Simulation summary

Formula; Case; Functional; Remark; Result
monoclinic HfO2; Tc atom occupying a Hf lattice site, charge 0, spin 3/2, about C1 symmetry, nucleus: O with 3 Hf at 2.07 to 2.13 Å, 2.71 Å from the atom with the most spin; DFT-HSE06; -; "¹⁷O principal hyperfine coupling constant (smallest in magnitude) -4.91 MHz; principal component of A(¹⁷O) with the second-largest magnitude -5.09 MHz; ¹⁷O principal hyperfine coupling constant (largest in magnitude) -11.3 MHz; core-polarisation term of the isotropic ¹⁷O HFCC 1.42 MHz"
α-cristobalite SiO2(101) surface with 2.4 OSi(CH3)3 and 2.4 OH groups per nm²; "surface Si atom (bonded to O and 2 C, and to O of the adsorbate; 1.2 Å below the adsorbate-free surface's top heavy atom) beside reacted trifluoroacetylacetone (enol) (turned into C6H8F3O2 (with CH3 from the slab, on Si)), coverage = 0.61/nm2"; HSE06 ΔSCF on r2SCAN+rVV10 geometries; "its lab check passed, but had no case like this; one of several forms of this termination; other products may be lower"; "Si 2p3/2 binding energy (referenced to the vacuum level of the adsorbate-free surface, calibrated to one measured line) 106.50 eV; Si 2p3/2 chemical shift referenced to the substrate's own Si 2p3/2 line -1.37 eV"